Calculated properties

1. diamond cubic Si (space group Fd-3m, no. 227), N–N defect pair (N_i–N_i), charge 0, C2h symmetry, local vibrational mode: the 5th highest of 8, mostly of atoms other than the defect's N and N: r²SCAN harmonic vibrational wavenumber 613 cm⁻¹, harmonic frequency with ¹⁵N substituted for ¹⁴N at both N atoms of the defect 612 cm⁻¹
2. 4H-SiC (space group P63mc), interstitial Si, 4H polytype, charge 0, Cs symmetry, local vibrational mode: the 3rd highest of 4 found about its light atoms, mostly of atoms other than the defect's Si, in a phonon gap: RPBE at r2SCAN's lattice (remark: its lab check passed, but had no case like this; further local modes may be missing) harmonic vibrational wavenumber 682 cm⁻¹
3. 2H-MoS2, H–F defect pair (H_i–F_S), 2H polytype, at the measured lattice, charge 0, Cs symmetry, local vibrational mode: the highest of 3, mainly a stretch of Mo-H: r²SCAN harmonic vibrational wavenumber 2102 cm⁻¹, harmonic frequency with the defect's H replaced by D 1494 cm⁻¹
4. InGaZnO4 (space group P2/m, no. 10), H interstitial defect (H_i), Ga and Zn ordered in rows, charge +1, C1 but nearly Cs symmetry, local vibrational mode: the 2nd highest of 3, a bend or wag of H across its bond to O: RPBE at r2SCAN's lattice harmonic vibrational wavenumber 855 cm⁻¹
5. baddeleyite-type HfO2, Ta–C defect pair (Ta_Hf–C_O), charge -2, at a 4-fold site of O, C1 symmetry, local vibrational mode: the only one: PBEsol at r2SCAN's lattice (remark: its lab check passed, but had no case like this; may lie within the host's longitudinal optical band) harmonic vibrational wavenumber 821 cm⁻¹
6. bare α-Al2O3(0001), band of the C-H stretch of CH3 bonded to Si (one mode per cell) at the reacting site after the step SiMe3(NMe2) → SiMe3* + NMe2*, 1.4 nm² cell: r2SCAN+rVV10 (remark: such values missed their lab check in r2SCAN+rVV10; the product may have lower forms) ω_harm 3103 cm⁻¹, Morse-estimated fundamental ν_01 2977 cm⁻¹, ω_harm (D in place of H) 2288 cm⁻¹
7. pristine β-Si3N4(0001), band of the N-C stretch of CH2 bonded to C and N (mixed with the rock of CH3 bonded to N; rock of CH3 bonded to C; the 2nd highest in wavenumber of 3 such; 2 modes per cell) at the reacting site after the step Hf(NEtMe)4 → Hf(NEtMe)3* + NEtMe*, 1.5 nm² supercell: GGA-PBEsol (remark: such values missed their lab check in r2SCAN+rVV10; the product may have lower forms) harmonic band position averaged over modes with intensities as weights 864 cm⁻¹
8. Ge(100)-(2×1), with one OH and one H on each dimer, and every OH on the same side of the row, band of the antisymmetric Hf-Cl stretch of Cl bonded to Hf (one mode per cell) at the reacting site after the step O-H* + HfCl4 → O-HfCl3* + HCl, 1.3 nm² cell: GGA-PBEsol (remark: the product may have lower forms) ω_harm 326 cm⁻¹
9. SiO2(101) (α-cristobalite, 4.9 single silanols/nm²), band of the Mo-O stretch of O bonded to Mo and Si (mixed with the Si-O stretch of O bonded to Mo and Si; one mode per cell) at the reacting site after the step O-MoCl4* + H2O → O-MoCl3(OH)* + HCl (earlier: MoCl5 binds at O-H and loses Cl as HCl), 1.6 nm² supercell: r2SCAN+rVV10 (remark: such values missed their lab check in r2SCAN+rVV10; the product may have lower forms) ω_harm 977 cm⁻¹, ω_harm (D in place of H) 981 cm⁻¹
10. ZnS(110) (B3 structure) with a partially dissociated H2S layer (1:1 with surface Zn, one-third present as SH + H), band of the rock of SH2 bonded to Zn (mixed with the wag of SH2 bonded to Zn; the higher in wavenumber of 2 such; one mode per cell), 1.2 nm² supercell: GGA-PBEsol ω_harm 696 cm⁻¹
11. gaseous SiBr2I⁺, singlet, cation of: dibromoiodosilyl radical: ωB97X-D3(BJ) ω_1 (harmonic, 6 modes in ascending order) 97 cm⁻¹, ω_2 (harmonic, 6 modes in ascending order) 108 cm⁻¹, ω_3 (harmonic, 6 modes in ascending order) 192 cm⁻¹, ω_4 (harmonic, 6 modes in ascending order) 254 cm⁻¹, ω_5 (harmonic, 6 modes in ascending order) 583 cm⁻¹, ω_6 (harmonic, 6 modes in ascending order) 612 cm⁻¹
12. beta-Ga2O3 (space group C2/m, no. 12), H–In defect pair (H_i–In_Ga), charge +1, at a 6-fold site of Ga, C1 symmetry, local vibrational mode: the 3rd highest of 3, a bend or wag of H across its bond to O: HSE06 at r2SCAN's lattice (remark: may lie within the host's longitudinal optical band) vibrational wavenumber in the harmonic approximation using a cell with 80 sites and a single k point 856 cm⁻¹
13. GaN(0001), with OH on three in four of the top Ga atoms and H2O on the rest, band of the torsion of OH2 bonded to Ga (mixed with the bend of OH bonded to Ga; the highest in wavenumber of 3 such; one mode per cell), 1.0 nm² cell: GGA-PBEsol (remark: the slab has an unscreened polarization field) ω_harm 910 cm⁻¹
14. gaseous GaCl2Br⁻, doublet, anion of: bromodichlorogallium: ωB97X-D3(BJ) ω_1 (harmonic, 6 modes in ascending order) 88 cm⁻¹, ω_2 (harmonic, 6 modes in ascending order) 100 cm⁻¹, ω_3 (harmonic, 6 modes in ascending order) 132 cm⁻¹, ω_4 (harmonic, 6 modes in ascending order) 244 cm⁻¹, ω_5 (harmonic, 6 modes in ascending order) 328 cm⁻¹, ω_6 (harmonic, 6 modes in ascending order) 338 cm⁻¹